Computed values

| formula | symmetry | case | functional | remark | average phonon-defect scattering rate at 1.5 THz [ns⁻¹] |
|---|---|---|---|---|---|
| indium gallium zinc oxide | #160 | substitutional Na on the Ga site (NaGa), ordered model, charge -2, no free-carrier scattering, 1e20 defects/cm³ | PBEsol (partly with r²SCAN force constants) + T-matrix and Boltzmann transport | the same calculation in r2SCAN missed its lab check on dopants that give free carriers; the defect's scattering is probably a little low; the real, disordered material conducts heat much less well | 2.7 |